First-principles data

Calculations on Y substituting for Sc in ScAl2 in P63/mmc (1 in 12) with r²SCAN yield a lattice constant a of 5.348 Å, a lattice constant c of 8.798 Å, a mean distance from the doped site to its 16 nearest neighbours of 3.200 Å and a change in volume per atom of 1.085 %.
With r²SCAN, we obtain for orthorhombic Rb2TlAs in No. 38 a lattice constant a of 4.415 Å, a lattice constant b of 5.451 Å, a lattice constant c of 13.31 Å, a density of 4.668 g/cm³, a mean distance to the nearest neighbour of 3.223 Å and a mean distance from As to its 2 nearest neighbours of 2.793 Å.
With r²SCAN, we obtain for monoclinic Ta3MoAs3P in No. 8 a lattice constant a of 12.03 Å, a lattice constant b of 3.372 Å and a lattice constant c of 6.836 Å.
Calculations on a Cl atom occupying a P lattice site (Cl_P) in tetragonal TiPt5P in No. 123 (1 in 4) with r²SCAN yield a lattice constant a of 3.940 Å, a lattice constant c of 7.022 Å, a mean distance from the doped site to its 8 nearest neighbours of 2.611 Å and a change in volume per atom of 2.464 %.
With PBEsol, we obtain for a (110) film of NbPd2 (about 9 Å thick) a lattice constant a of 4.724 Å, a lattice constant b of 8.376 Å, a mean distance to the nearest neighbour of 2.663 Å and a height between the outermost atoms of 6.980 Å.
With HSE06, we obtain for tetragonal CdHg2Zn2Te5 in No. 119 a lattice constant a of 4.514 Å, a lattice constant c of 32.10 Å, a density of 6.511 g/cm³, a mean distance to the nearest neighbour of 2.742 Å and a shortest distance between two atoms of 2.687 Å.
With HSE06, we obtain for a Ti atom occupying a Si lattice site (Ti_Si) in chalcopyrite zinc silicon arsenide (12.5% Ti) a lattice constant a of 5.633 Å, a lattice constant c of 11.01 Å, a mean distance from the doped site to its 4 nearest neighbours of 2.451 Å and a change in volume per atom of 1.127 %.
With PBEsol, we obtain for trigonal PtAu2 in No. 164 a lattice constant a of 2.827 Å and a lattice constant c of 7.035 Å.